A He interstitial defect in WN (space group Pm-3m, cubic) (most stable position, He coordination: 6 N) was studied in DFT-r2SCAN, where its shortest He-N distance equals 2.10 Å and its distance of He from the nearest ideal N site equals 2.05 Å.